## Cs2SnP2 (Ibam)
r2SCAN results
calculated density: 3.93 g/cm^3
decomposition energy ΔEd (compound minus competing phases): 13 meV atom⁻¹
E_coh: 2.79 eV atom⁻¹

## GaBr2 (No. 52)
r²SCAN+rVV10 results
calculated density: 4.15 g/cm^3
decomposition energy ΔEd (compound minus competing phases): 21 meV atom⁻¹
E_coh: 2.82 eV atom⁻¹
experiment: GaBr2 (phase not stated): density 3.471 g/cm³

## SrBi2S4 (Pnma)
r²SCAN+rVV10 results
calculated density: 5.85 g/cm^3
decomposition energy ΔEd (compound minus competing phases): 1 meV atom⁻¹
E_coh: 3.81 eV atom⁻¹

## CsAu2Cd2 (No. 139)
r²SCAN+rVV10 results
calculated density: 9.24 g/cm^3
decomposition energy ΔEd (compound minus competing phases): 44 meV atom⁻¹
E_coh: 2.42 eV atom⁻¹
density of states at the Fermi level: 0.32 per eV per atom

## CaPb2AuO6 (No. 65)
PBEsol results
calculated density: 8.47 g/cm^3
density of states at the Fermi level: 0.16 per eV per atom

## Sr2P2Se6 (No. 14)
r2SCAN results
calculated density: 4.31 g/cm^3
decomposition energy ΔEd (compound minus competing phases): -146 meV atom⁻¹
E_coh: 3.69 eV atom⁻¹

## Sr3TbHg3Tl (R-3m)
r2SCAN results
calculated density: 8.55 g/cm^3
decomposition energy ΔEd (compound minus competing phases): 24 meV atom⁻¹
density of states at the Fermi level: 0.45 per eV per atom

## MnPd2Zn (No. 139)
r2SCAN results
calculated density: 9.64 g/cm^3
decomposition energy ΔEd (compound minus competing phases): 4 meV atom⁻¹
E_coh: 3.79 eV atom⁻¹
density of states at the Fermi level: 0.15 per eV per atom